Calculated properties

We ran LAK on r²SCAN geometries on an H atom (neighbours Ga at 1.70 Å (which has 3 O), Ga at 1.75 Å (2 O); nearest O at 2.72 and 2.80 Å) at an O vacancy holding one H (charge 0; as H on metal; the missing O was bonded to 2 Ga and 1 Zn; nearest metals Ga at 1.6 Å, Ga at 1.9 Å, Zn at 2.5 Å, Zn at 3.0 Å and Zn at 3.3 Å) in amorphous Ga-Zn mixed oxide with a molar Ga-to-Zn ratio of 1:1 (remark: a learned potential made the glass; this form is never the stable one in HSE06) and found that its integrated s spin density within the atom's PAW sphere is 0.027 electrons.
When an H atom (neighbours Zn at 1.70 Å (which has 4 O), Zn at 1.83 Å (5 O); nearest O at 2.48 and 2.57 Å) at interstitial H (charge 0; as H on metal; nearest metals Zn at 1.7 Å, Zn at 1.8 Å, Ga at 2.9 Å, Zn at 3.4 Å and Zn at 3.5 Å) in a-InGaZnO4 (cooling rate 3 K/ps) is calculated with r²SCAN (remark: a learned potential made the glass; this form is never the stable one in HSE06), the integrated s spin density within the atom's PAW sphere is 0.174 electrons.
When a Ga atom (neighbours O at 1.86, 1.93, 1.93 and 1.99 Å; nearest metal Ga at 2.90 Å; 1.85 Å from the defect) at an O vacancy (charge +1; the missing O was bonded to 3 Ga; nearest metals Ga at 1.8 Å, Ga at 1.8 Å, Ga at 2.8 Å, Ga at 3.1 Å and Ga at 3.6 Å) in amorphous Ga2O3 (a-Ga2O3) is calculated with r²SCAN (remark: a learned potential made the glass; this form is never the stable one in HSE06), the integrated s spin density within the atom's PAW sphere is 0.044 electrons, the spin-up minus spin-down p occupancy of the atom's PAW sphere is 0.043 electrons and the d component of the site-projected spin magnetisation (PAW sphere) is 0.012 electrons.
When an O atom (neighbours Zn at 1.98 Å (which has 5 O), Zn at 2.02 Å (4 O), Zn at 2.02 Å (4 O), In at 2.16 Å (5 O); 2.42 Å from the defect) at interstitial H (charge 0; as H on metal; nearest metals Zn at 1.7 Å, In at 2.1 Å, In at 2.4 Å, In at 3.0 Å and In at 3.3 Å) in amorphous In-Zn mixed oxide with a molar In-to-Zn ratio of 1:1 is calculated with LAK on r²SCAN geometries (remark: a learned potential made the glass; the structure isn't a minimum in HSE06; this form is never the stable one in HSE06), the integrated s spin density within the atom's PAW sphere is 0.004 electrons and the spin-up minus spin-down p occupancy of the atom's PAW sphere is 0.142 electrons.
When a Ga atom (neighbours O at 1.83, 1.83, 1.87 and 1.87 Å; nearest metal Ga at 2.94 Å; 2.49 Å from the defect) at an O vacancy holding two H (charge +1; as two H on metals; the missing O was bonded to 2 Ga and 2 Zn; nearest metals Ga at 2.2 Å, Zn at 2.4 Å, Ga at 2.4 Å, Zn at 2.6 Å and Ga at 3.6 Å) in amorphous Ga-Zn mixed oxide with a molar Ga-to-Zn ratio of 2:1 is calculated with r²SCAN (remark: a learned potential made the glass; this form is never the stable one in HSE06), the integrated s spin density within the atom's PAW sphere is -0.002 electrons, the spin-up minus spin-down p occupancy of the atom's PAW sphere is -0.003 electrons and the d component of the site-projected spin magnetisation (PAW sphere) is -0.001 electrons.
When an In atom (neighbours O at 2.03, 2.14, 2.18, 2.23, 2.26 and 2.55 Å; nearest metal Ga at 2.86 Å; 4.3 Å from the defect) at an O vacancy (charge +1; the missing O was bonded to 2 Ga and 1 Zn; nearest metals Ga at 1.5 Å, Ga at 1.8 Å, Zn at 2.0 Å, In at 3.2 Å and Zn at 3.2 Å) in amorphous mixed oxide of indium, gallium and zinc in the atomic proportions 1:1:2 is calculated with HSE06 on r²SCAN geometries (remark: a learned potential made the glass; the structure isn't a minimum in HSE06; this form is never the stable one in HSE06), the integrated s spin density within the atom's PAW sphere is 0.002 electrons, the spin-up minus spin-down p occupancy of the atom's PAW sphere is 0.000 electrons and the d component of the site-projected spin magnetisation (PAW sphere) is 0.001 electrons.
We ran r²SCAN on an O atom (neighbours Ga at 1.82 Å (which has 4 O), Zn at 1.89 Å (4 O), Zn at 1.90 Å (4 O); 2.8 Å from the defect) at an O vacancy (charge +1; the missing O was bonded to 2 Ga and 2 Zn; nearest metals Zn at 1.6 Å, Ga at 1.8 Å, Ga at 2.3 Å, Zn at 2.4 Å and Ga at 3.4 Å) in amorphous In-Ga-Zn oxide (In:Ga:Zn = 1:3:2) (remark: a learned potential made the glass; this form is never the stable one in HSE06) and found that its integrated s spin density within the atom's PAW sphere is 0.005 electrons and its spin-up minus spin-down p occupancy of the atom's PAW sphere is 0.056 electrons.
We ran HSE06 on r²SCAN geometries on an O atom (neighbours Zn at 1.97 Å (which has 4 O), Zn at 2.14 Å (4 O), In at 2.25 Å (6 O), In at 2.34 Å (5 O), In at 2.62 Å (6 O); 2.53 Å from the defect) at interstitial H (charge 0; as H on metal; nearest metals Zn at 1.8 Å, Zn at 2.0 Å, In at 2.2 Å, Zn at 3.1 Å and Zn at 3.1 Å) in amorphous In-Zn mixed oxide with a molar In-to-Zn ratio of 1:2 (remark: a learned potential made the glass; the structure isn't a minimum in HSE06; this form is never the stable one in HSE06) and found that its integrated s spin density within the atom's PAW sphere is 0.003 electrons and its spin-up minus spin-down p occupancy of the atom's PAW sphere is 0.087 electrons.
When an O atom (neighbours Zn at 1.83 Å (which has 2 O), Zn at 1.92 Å (4 O), Zn at 2.00 Å (4 O), Zn at 2.48 Å (4 O); 4.19 Å from the defect) at an O vacancy holding one H (charge 0; as H on metal; the missing O was bonded to 2 Ga and 1 Zn; nearest metals Ga at 1.8 Å, Zn at 2.0 Å, Ga at 2.4 Å, Zn at 2.5 Å and Zn at 3.1 Å) in amorphous mixed oxide of indium, gallium and zinc in the atomic proportions 1:3:6 is calculated with LAK on r²SCAN geometries (remark: a learned potential made the glass; it may ionize in a larger cell; this form is never the stable one in HSE06), the integrated s spin density within the atom's PAW sphere is 0.006 electrons and the spin-up minus spin-down p occupancy of the atom's PAW sphere is 0.058 electrons.
We ran HSE06 on r²SCAN geometries on an O atom (neighbours Zn at 2.08 Å (which has 4 O), In at 2.12 Å (5 O), In at 2.16 Å (4 O), In at 2.19 Å (6 O); 2.91 Å from the defect) at an O vacancy (charge +1; the missing O was bonded to 3 In and 1 Ga; nearest metals Ga at 1.7 Å, In at 2.2 Å, In at 2.5 Å, In at 2.9 Å and In at 3.4 Å) in amorphous mixed oxide of indium, gallium and zinc in the atomic proportions 3:1:1 (remark: a learned potential made the glass; this form is never the stable one in HSE06) and found that its integrated s spin density within the atom's PAW sphere is 0.005 electrons and its spin-up minus spin-down p occupancy of the atom's PAW sphere is 0.054 electrons.
We ran LAK on r²SCAN geometries on an In atom (neighbours O at 2.07, 2.12, 2.16, 2.26, 2.29 and 2.52 Å; nearest metal Ga at 2.90 Å; 4.47 Å from the defect) at an O vacancy (charge +1; the missing O was bonded to 3 Ga; nearest metals Ga at 1.6 Å, Ga at 1.8 Å, Ga at 2.1 Å, Ga at 3.2 Å and Ga at 3.9 Å) in amorphous In-Ga mixed oxide with a molar In-to-Ga ratio of 1:5 (remark: a learned potential made the glass; this form is never the stable one in HSE06) and found that its integrated s spin density within the atom's PAW sphere is 0.001 electrons, its spin-up minus spin-down p occupancy of the atom's PAW sphere is 0.001 electrons and its d component of the site-projected spin magnetisation (PAW sphere) is 0.001 electrons.
When a Zn atom (neighbours O at 1.89, 1.95 and 1.99 Å; nearest metal Zn at 2.89 Å; 1.95 Å from the defect) at an O vacancy (charge +1; the missing O was bonded to 1 In and 3 Zn; nearest metals Zn at 1.7 Å, Zn at 1.9 Å, In at 2.1 Å, Zn at 2.5 Å and Ga at 3.6 Å) in amorphous mixed oxide of indium, gallium and zinc in the atomic proportions 1:1:4 is calculated with HSE06 on r²SCAN geometries (remark: a learned potential made the glass; it may ionize in a larger cell; this form is never the stable one in HSE06), the integrated s spin density within the atom's PAW sphere is 0.021 electrons, the spin-up minus spin-down p occupancy of the atom's PAW sphere is 0.026 electrons and the d component of the site-projected spin magnetisation (PAW sphere) is 0.009 electrons.
We ran r²SCAN on an In atom (neighbours O at 2.05, 2.13 and 2.18 Å; nearest metal Zn at 2.91 Å; 1.82 Å from the defect) with the most spin in its sphere at an O vacancy (charge +1; the missing O was bonded to 1 In, 2 Ga and 1 Zn; nearest metals In at 1.8 Å, Ga at 2.1 Å, Zn at 2.1 Å, Ga at 2.2 Å and In at 3.8 Å) in amorphous mixed oxide of indium, gallium and zinc in the atomic proportions 3:1:2 (remark: a learned potential made the glass; it may ionize in a larger cell; this form is never the stable one in HSE06) and found that its integrated s spin density within the atom's PAW sphere is 0.164 electrons, its spin-up minus spin-down p occupancy of the atom's PAW sphere is 0.084 electrons and its d component of the site-projected spin magnetisation (PAW sphere) is -0.006 electrons.
When an H atom (nearest O at 0.972 and 2.65 Å; its O has Zn at 2.05 Å (which has 4 O), In at 2.30 Å (5 O), In at 2.33 Å (5 O)) at an O vacancy holding two H (charge +1; as one H on metal and a hydroxyl; the missing O was bonded to 2 In and 1 Ga; nearest metals Ga at 1.9 Å, In at 2.4 Å, In at 2.5 Å, Zn at 3.2 Å and Zn at 3.7 Å) in amorphous mixed oxide of indium, gallium and zinc in the atomic proportions 5:1:6 is calculated with HSE06 on r²SCAN geometries (remark: a learned potential made the glass; this form is never the stable one in HSE06), the integrated s spin density within the atom's PAW sphere is -0.003 electrons.
We ran LAK on r²SCAN geometries on an O atom (neighbours Ga at 1.84 Å (which has 4 O), Ga at 1.89 Å (3 O), Ga at 1.94 Å (5 O); 2.78 Å from the defect) at an O vacancy (charge +1; the missing O was bonded to 3 Ga; nearest metals Ga at 1.6 Å, Ga at 2.3 Å, Ga at 2.5 Å, Ga at 2.9 Å and Ga at 3.3 Å) in amorphous Ga-Zn mixed oxide with a molar Ga-to-Zn ratio of 5:1 (remark: a learned potential made the glass; it may ionize in a larger cell; this form is never the stable one in HSE06) and found that its integrated s spin density within the atom's PAW sphere is 0.007 electrons and its spin-up minus spin-down p occupancy of the atom's PAW sphere is 0.031 electrons.
We ran LAK on r²SCAN geometries on a Zn atom (neighbours O at 2.01, 2.06 and 2.11 Å; nearest metal Zn at 2.92 Å; 2.1 Å from the defect) with the most spin in its sphere at an O vacancy (charge +1; the missing O was bonded to 4 Zn; nearest metals Zn at 1.8 Å, Zn at 2.1 Å, Zn at 2.3 Å, Zn at 2.5 Å and Zn at 3.4 Å) in amorphous Ga-Zn mixed oxide with a molar Ga-to-Zn ratio of 1:5 (remark: a learned potential made the glass; this form is never the stable one in HSE06) and found that its integrated s spin density within the atom's PAW sphere is 0.066 electrons, its spin-up minus spin-down p occupancy of the atom's PAW sphere is 0.041 electrons and its d component of the site-projected spin magnetisation (PAW sphere) is 0.006 electrons.
When an In atom (neighbours O at 2.15, 2.15, 2.19, 2.23, 2.25 and 2.27 Å; nearest metal Zn at 3.03 Å; 4.32 Å from the defect) at an O vacancy (charge +1; the missing O was bonded to 1 In, 1 Ga and 1 Zn; nearest metals In at 1.5 Å, Zn at 2.1 Å, Zn at 2.8 Å, Ga at 3.2 Å and Ga at 3.4 Å) in amorphous In-Ga-Zn oxide (In:Ga:Zn = 4:2:3) is calculated with HSE06 on r²SCAN geometries (remark: a learned potential made the glass; this form is never the stable one in HSE06), the integrated s spin density within the atom's PAW sphere is 0.002 electrons, the spin-up minus spin-down p occupancy of the atom's PAW sphere is 0.000 electrons and the d component of the site-projected spin magnetisation (PAW sphere) is 0.001 electrons.
We ran LAK on r²SCAN geometries on an In atom (neighbours O at 2.07, 2.07, 2.13, 2.22, 2.40 and 2.47 Å; nearest metal Ga at 3.11 Å; 4.64 Å from the defect) at an O vacancy (charge +1; the missing O was bonded to 1 In and 2 Ga; nearest metals Ga at 1.6 Å, Ga at 2.8 Å, In at 2.8 Å, In at 2.9 Å and Zn at 3.2 Å) in amorphous In-Ga-Zn oxide (In:Ga:Zn = 1:2:1) (remark: a learned potential made the glass; this form is never the stable one in HSE06) and found that its integrated s spin density within the atom's PAW sphere is 0.004 electrons, its spin-up minus spin-down p occupancy of the atom's PAW sphere is 0.000 electrons and its d component of the site-projected spin magnetisation (PAW sphere) is 0.000 electrons.
When an O atom (neighbours Zn at 1.88 Å (which has 4 O), Zn at 2.04 Å (4 O), In at 2.24 Å (6 O), In at 2.25 Å (5 O); 2.37 Å from the defect) at interstitial H (charge 0; as H on metal; nearest metals Zn at 1.8 Å, Zn at 2.0 Å, In at 2.3 Å, In at 3.0 Å and Zn at 3.1 Å) in amorphous In-Zn mixed oxide with a molar In-to-Zn ratio of 1:3 is calculated with LAK on r²SCAN geometries (remark: a learned potential made the glass; the structure isn't a minimum in HSE06; this form is never the stable one in HSE06), the integrated s spin density within the atom's PAW sphere is 0.004 electrons and the spin-up minus spin-down p occupancy of the atom's PAW sphere is 0.072 electrons.
When an O atom (neighbours In at 2.09 Å (which has 5 O), In at 2.16 Å (4 O), In at 2.19 Å (5 O), In at 2.24 Å (6 O); 3.03 Å from the defect) at an O vacancy (charge +1; the missing O was bonded to 1 In and 2 Zn; nearest metals Zn at 1.8 Å, In at 2.1 Å, Zn at 2.5 Å, In at 3.5 Å and In at 3.5 Å) in amorphous In-Zn mixed oxide with a molar In-to-Zn ratio of 2:1 is calculated with LAK on r²SCAN geometries (remark: a learned potential made the glass; this form is never the stable one in HSE06), the integrated s spin density within the atom's PAW sphere is 0.005 electrons and the spin-up minus spin-down p occupancy of the atom's PAW sphere is 0.085 electrons.
When an O atom (neighbours Zn at 2.01 Å (which has 4 O), In at 2.18 Å (4 O), In at 2.22 Å (5 O), In at 2.25 Å (6 O); 3.3 Å from the defect) at an O vacancy (charge +1; the missing O was bonded to 2 In and 2 Zn; nearest metals Zn at 2.0 Å, In at 2.1 Å, In at 2.4 Å, Zn at 2.8 Å and In at 3.4 Å) in amorphous mixed oxide of indium, gallium and zinc in the atomic proportions 2:1:3 is calculated with HSE06 on r²SCAN geometries (remark: a learned potential made the glass; it may ionize in a larger cell; this form is never the stable one in HSE06), the integrated s spin density within the atom's PAW sphere is 0.014 electrons and the spin-up minus spin-down p occupancy of the atom's PAW sphere is 0.052 electrons.
We ran HSE06 on r²SCAN geometries on a Ga atom (neighbours O at 1.85, 1.86 and 1.88 Å; nearest metal Ga at 2.92 Å; 1.64 Å from the defect) with the most spin in its sphere at an O vacancy (charge +1; the missing O was bonded to 3 Ga; nearest metals Ga at 1.6 Å, Ga at 1.8 Å, Ga at 2.4 Å, Ga at 3.6 Å and Ga at 3.7 Å) in amorphous mixed oxide of indium, gallium and zinc in the atomic proportions 1:4:1 (remark: a learned potential made the glass; this form is never the stable one in HSE06) and found that its integrated s spin density within the atom's PAW sphere is 0.072 electrons, its spin-up minus spin-down p occupancy of the atom's PAW sphere is 0.091 electrons and its d component of the site-projected spin magnetisation (PAW sphere) is 0.014 electrons.